| crystal | symmetry | method | result |
|---|---|---|---|
| Ni2FeV3(PO4)6 | P1, triclinic | r2SCAN+U | mean Ni Bader volume 10.3 Å3; mean Fe Bader volume 7.4 Å3; mean V Bader volume 7.1 Å3; mean P Bader volume 2.8 Å3; mean O Bader volume 14.8 Å3 |
| PtTe2 | R-3m, rhombohedral | r2SCAN+rVV10 | mean Pt Bader volume 20.5 Å3; mean Te Bader volume 30.4 Å3 |
| RaInIO6 | P312, trigonal | r2SCAN | mean Ra Bader volume 30.5 Å3; mean In Bader volume 12.2 Å3; mean I Bader volume 8.6 Å3; mean O Bader volume 16.4 Å3 |
| Rb2Li2CeSe4 | C2/m, monoclinic | r2SCAN+rVV10 | mean Rb Bader volume 28.8 Å3; mean Li Bader volume 3.6 Å3; mean Ce Bader volume 19.6 Å3; mean Se Bader volume 40.5 Å3 |